First-principles data

compound	case	method	remark	result
amorphous indium gallium zinc oxide with an atomic ratio of In:Ga:Zn = 3:1:2	O atom (bonded to 3 In and 1 Zn; 3.32 Å from the defect) at an O vacancy (charge +2; the missing O was bonded to 2 In, 1 Ga and 1 Zn; nearest metals In at 2.0 Å, Ga at 2.1 Å, In at 2.6 Å, Zn at 2.8 Å and Zn at 3.2 Å)	LAK on r2SCAN geometries	such values missed their lab check; a learned potential made the glass; includes a lasting rearrangement of the glass	NQCC C_Q for ¹⁷O 2.38 MHz
amorphous indium-gallium oxide (2:1 In:Ga)	O atom (bonded to 2 In and 1 Ga; to 3 In and 1 Ga without the defect; 3.94 Å from the defect) at interstitial H (charge -1; as a hydroxyl; nearest metals Ga at 2.5 Å, In at 2.7 Å, In at 2.8 Å, In at 3.0 Å and In at 3.1 Å)	HSE06 on r2SCAN geometries	such values missed their lab check; a learned potential made the glass; it may ionize in a larger cell; metals trap two of the electrons, and in HSE06 such forms are almost never as stable as charge +1; includes a lasting rearrangement of the glass	NQCC C_Q for ¹⁷O 5.23 MHz
bare w-ZnO(10$\bar{1}$0)	ordered monolayer of the phosphonic acid C12H27O3P (R-PO(OH)2 → RPO3H* + H*, R = dodecyl, H* on a surface anion)	rev-vdW-DF2	not checked against measurements; a small difference, which magnifies errors	energy change per molecule added on taking the packing density from 2.39 to 2.98 per nm² (negative if energy is released) -4.1 eV
reactant-side complex (gas-phase ligand exchange, AlH(C$_2$H$_5$)$_2$ + BH$_3$ → AlH$_2$(C$_2$H$_5$) + BH$_2$CH$_2$CH$_3$)	singlet	PW6B95-D3(BJ)//ωB97X-D3(BJ)	not checked against measurements	H − H(separated reactants) at 298 K -184.5 kJ mol⁻¹
P21/c-phase HfO$_2$ doped with calcium (3.12% of cations), with oxygen vacancies on 1.56% of oxygen sites for charge compensation and on another 1.56% without compensation	stress-free, one quasi-random Hf31CaO62 cell	r²SCAN	not checked against measurements	mean static dielectric constant at fixed strain 17.6; average ion-clamped dielectric constant ε$_∞$ 4.65; lowest principal low-frequency permittivity at constant strain, electronic plus ionic 14.7; intermediate principal clamped static permittivity ε^S 18.3; largest eigenvalue of the static dielectric tensor at fixed strain 19.7
amorphous indium-gallium oxide (1:2 In:Ga)	O atom (neighbours Ga at 1.80 Å (which has 4 O), Ga at 1.85 Å (4 O), In at 2.22 Å (6 O); 3.24 Å from the defect) at an O vacancy holding one H (charge +1; as H on metal; the missing O was bonded to 3 Ga; nearest metals Ga at 1.9 Å, Ga at 1.9 Å, Ga at 2.6 Å, In at 3.2 Å and Ga at 3.3 Å)	r²SCAN	such values missed their lab check; a learned potential made the glass; the sign means little, as η is near 1	NQCC C_Q for ¹⁷O -4.03 MHz; quadrupolar asymmetry parameter η$_Q$ 0.90
monoclinic gallium sesquioxide	defect pair of a N-on-O substitution and a vacancy on the Ga sublattice (N$_{\mathrm{O}}$–V$_{\mathrm{Ga}}$), on the Ga site with 4 O neighbours at a mean 1.84 Å and the O site with 3 Ga neighbours at a mean 1.87 Å, net spin 2 μB at charge 0 and 1 μB at charge -1	HISS + one-dimensional multiphonon theory with HSE06 coupling	one charge is never the lowest (negative U); such values missed their lab check badly, and real capture can be far faster	direct non-radiative multiphonon capture cross-section for electrons at 300 K, defect initially in charge state 0 1.2e-15 cm²
clean (0001) face of Al$_2$O$_3$ in the alpha phase	Ta atom (bonded to 4 N, and to O of the surface) of intact adsorbed Ta(NtBu)(NEt2)3, coverage 0.73 per nm²	r2SCAN ΔSCF on r2SCAN+rVV10 geometries	its lab check passed, but had no case like this; partly dissociated, with a bond stretched by over 18%; its calibration, in a metal, may not carry over; less sure for a transition metal in a compound	Ta 4f7/2 core-level binding energy (CLBE, from the surface's pre-adsorption vacuum level, aligned to one measured peak) 30.04 eV